Calculated properties

| crystal | case | method | remark | result |
|---|---|---|---|---|
| the aqueous oxidation of the Si-Ge bond of Si(GeH3)2F-GeH3 (a cluster model of SiGe) by peracetic acid | 3 further explicit waters, etchant at 1 mol/L, multistep oxidation | ωB97M-V/SMD//B3LYP-D4 | this method missed its lab check | electronic energy of the reactant complex relative to the separated reactants -36.9 kJ/mol; electronic energy of the first transition state relative to the separated reactants (Si-O forms and H transfer) -12.8 kJ/mol; electronic energy of the intermediate relative to the separated reactants (adduct) -13.1 kJ/mol; electronic energy of the second transition state relative to the separated reactants (Ge-O forms, Si-Ge breaks, O-O breaks and 2 H transfers) 24.0 kJ/mol; electronic energy of the product complex relative to the separated reactants -500.6 kJ/mol |
| the aqueous cleavage of the Si-C bond of Si(CH3)2(OH)-CH3 (a cluster model of a low-k organosilicate) by water | 3 further explicit waters, in pure water, dissociative path | ωB97M-V/SMD//B3LYP-D4 | this method missed its lab check | electronic energy of the reactant complex relative to the separated reactants -27.0 kJ/mol; electronic energy of the first transition state relative to the separated reactants (Si-C breaks and 3 H transfers) 163.1 kJ/mol; electronic energy of the intermediate relative to the separated reactants (with the bond broken and nothing in its place) 87.3 kJ/mol; electronic energy of the product complex relative to the separated reactants -118.8 kJ/mol |
| breaking of the Si-N bond of the SiN_x model cluster Si(NHSiH3)(NH2)2-NH2 by the HF/H3O⁺ pair in water | 3 more waters included explicitly, 1 mol dm⁻³ etchant with its components already associated, proceeds associatively | ωB97M-V/SMD//B3LYP-D4 | this method missed its lab check | electronic energy of the reactant complex relative to the separated reactants -102.6 kJ/mol; electronic energy of the first transition state relative to the separated reactants (Si-O forms) -98.6 kJ/mol; electronic energy of the first intermediate relative to the separated reactants (adduct) -138.3 kJ/mol; electronic energy of the second transition state relative to the separated reactants (2 H transfers) -133.2 kJ/mol; electronic energy of the second intermediate relative to the separated reactants (adduct) -161.9 kJ/mol; electronic energy of the third transition state relative to the separated reactants (2 H transfers) -143.4 kJ/mol |
| aqueous-phase reaction of OH⁻ with the hydrogen-terminated Si10 cage that cleaves the SiH2-Si bond at an edge site representing the (100) surface | 3 added explicit waters, c(etchant) = 1 mol/L, along the associative path | ωB97M-V/SMD//B3LYP-D4 | this method missed its lab check | electronic energy of the reactant complex relative to the separated reactants -24.1 kJ/mol; electronic energy of the first transition state relative to the separated reactants (Si-O forms) -19.6 kJ/mol; electronic energy of the first intermediate relative to the separated reactants (adduct) -47.6 kJ/mol; electronic energy of the second transition state relative to the separated reactants (Si-Si breaks) -22.7 kJ/mol; electronic energy of the second intermediate relative to the separated reactants (with the bond broken and a new group on the center) -48.2 kJ/mol; electronic energy of the third transition state relative to the separated reactants (H transfer) -25.1 kJ/mol |
| the aqueous cleavage of the Si-O bond of Si(OSiH3)2F-OSiH3 (a cluster model of SiO2) by HCl | 3 further explicit waters, etchant at 1 mol/L, its parts already together, associative path | ωB97M-V/SMD//B3LYP-D4 | this method missed its lab check | electronic energy of the reactant complex relative to the separated reactants -39.2 kJ/mol; electronic energy of the first transition state relative to the separated reactants (Si-Cl forms) 9.8 kJ/mol; electronic energy of the intermediate relative to the separated reactants (adduct) 10.1 kJ/mol; electronic energy of the second transition state relative to the separated reactants (Si-O breaks and H transfer) 35.5 kJ/mol; electronic energy of the product complex relative to the separated reactants 22.9 kJ/mol |
| HF-induced Si–O bond rupture in the HSQ model compound SiH(OH)2–OSiH3 in aqueous media | 3 added explicit waters, c(etchant) = 1 mol/L, along the associative path | ωB97M-V/SMD//B3LYP-D4 | this method missed its lab check | electronic energy of the reactant complex relative to the separated reactants -37.7 kJ/mol; electronic energy of the first transition state relative to the separated reactants (Si-F forms and H transfer) -4.8 kJ/mol; electronic energy of the first intermediate relative to the separated reactants (adduct) -30.0 kJ/mol; electronic energy of the second transition state relative to the separated reactants (H transfer) -20.1 kJ/mol; electronic energy of the second intermediate relative to the separated reactants (adduct) -29.0 kJ/mol; electronic energy of the third transition state relative to the separated reactants (Si-O breaks) -27.3 kJ/mol |
| aqueous cleavage of the Si-O bond of SiF3-OSiH3 (a cluster model of SiO2) by water (helped by NH4⁺) | 3 added explicit waters, c(etchant) = 1 mol/L, along the associative path | ωB97M-V/SMD//B3LYP-D4 | this method missed its lab check | electronic energy of the reactant complex relative to the separated reactants -29.9 kJ/mol; electronic energy of the first transition state relative to the separated reactants (Si-O forms) -23.9 kJ/mol; electronic energy of the first intermediate relative to the separated reactants (adduct) -46.7 kJ/mol; electronic energy of the second transition state relative to the separated reactants (H transfer) -38.7 kJ/mol; electronic energy of the second intermediate relative to the separated reactants (adduct) -56.1 kJ/mol; electronic energy of the third transition state relative to the separated reactants (H transfer) -26.2 kJ/mol |
| aqueous Si-Si cleavage reaction between HF and the SiF3-SiH3 cluster model of silicon | 3 added explicit waters, c(etchant) = 1 mol/L, along the associative path | ωB97M-V/SMD//B3LYP-D4 | this method missed its lab check | electronic energy of the reactant complex relative to the separated reactants -26.8 kJ/mol; electronic energy of the first transition state relative to the separated reactants (Si-F forms and 2 H transfers) -21.1 kJ/mol; electronic energy of the intermediate relative to the separated reactants (adduct) -52.0 kJ/mol; electronic energy of the second transition state relative to the separated reactants (Si-O forms, Si-Si breaks and H transfer) 60.8 kJ/mol; electronic energy of the product complex relative to the separated reactants -157.2 kJ/mol |